{"compound": "a-In–Ga–Zn–O with cation ratio In:Ga:Zn = 2:1:3", "system": "In atom (bonded to 6 O at 2.08 to 2.32 Å), defect-free quenched configuration #2", "method": "r²SCAN with semicore states", "remark": "such values missed their lab check, which had only other elements; a learned potential made the glass", "¹¹⁵In nuclear quadrupole coupling constant (C_Q) [MHz]": 211}
{"compound": "cubic Al1 Ni1", "space_group": "Pm-3m", "system": "O diffusing interstitially, at 1 bar O₂, assuming a dilute solution and no compound formation", "method": "RPBE + harmonic transition-state theory on rescaled r²SCAN geometries and vibrations", "remark": "not checked against measurements; rough, as the barrier is comparable to kT", "base-10 logarithm of the permeability in atoms per meter per second at 800 °C": 18.3}
{"compound": "gaseous SiCl2I2", "system": "name: dichlorodiiodosilane", "method": "B2GP-PLYP-D3(BJ)//ωB97X-D3(BJ)", "IP_vert [eV]": 9.60, "AIE [eV]": 9.37}
{"compound": "Mo/TaN/Mo sandwich with bcc (110) metal and a 15-plane, Ta-terminated B1 TaN(111) interlayer", "system": "bottom layer first, near-coincidence cell with 6, 5 and 6 surface unit cells, strain no more than 0.9%, twist angles between neighbouring crystals' close-packed directions θ1 = 19°, θ2 = 19°", "method": "PBEsol + Landauer transport", "remark": "the same calculation in r2SCAN missed its lab check on sharp joins of pure metals; an idealized interface; a layer is distorted or partly rebuilt", "RA product [fΩ m²]": 2.72, "average probability of electron reflection [%]": 76.9, "Landauer G/A [×10¹⁵ S/m²]": 0.2825}
{"compound": "Cl–Si(100)(2×1) with one Si–Cl bond per dimer atom", "system": "Br atom (in Br3Hf; bonded to Hf; one of 3 alike) of reacted HfBr4 (split into Br3ClHf (with Cl from the slab, with no bond to the surface) and Br (on Si)), at a coverage of 0.85/nm²", "method": "PBEsol ΔSCF on r²SCAN+rVV10 geometries", "remark": "its lab check passed, but had no case like this; other products may be lower", "Br 3d5/2 BE (vs. E_vac of the adsorbate-free surface, one-point calibration to experiment) [eV]": 75.27}
{"compound": "gas-phase reaction AlH2(OSiMe3) → AlH2 + OSiMe3", "method": "ωB97M(2)//PBE0-D3(BJ)", "remark": "not checked against measurements", "ΔH_diss(298 K) of the bond [kJ mol⁻¹]": 567.1}
{"compound": "H₂S on non-hydrogen-terminated diamond(100)(2×1) with symmetric dimer rows", "system": "intact molecule, surface coverage 0.99 nm^-2", "method": "r²SCAN+rVV10", "remark": "this method missed its lab check; a lower magnetic state wasn't used; at best metastable, as a reacted form is lower in r2SCAN+rVV10", "Ead (negative values indicate attraction to the surface) [eV]": -0.30}
{"compound": "a-In–Ga–Zn–O with cation ratio In:Ga:Zn = 1:3:2", "system": "Ga atom (neighbours O at 1.77, 1.80 and 1.88 Å; nearest metal Ga at 2.87 Å; 1.7 Å from the defect) at an O vacancy (charge +1; the missing O was bonded to 3 Ga; nearest metals Ga at 1.7 Å, Ga at 1.9 Å, Ga at 2.2 Å, Ga at 3.4 Å and Ga at 3.5 Å)", "method": "LAK on r²SCAN geometries", "remark": "a learned potential made the glass; this form is never the stable one in HSE06", "s-orbital spin population in the atom's PAW sphere [electrons]": 0.018, "atomic p spin population (PAW sphere) [electrons]": 0.045, "on-site d spin population (PAW sphere) [electrons]": 0.015}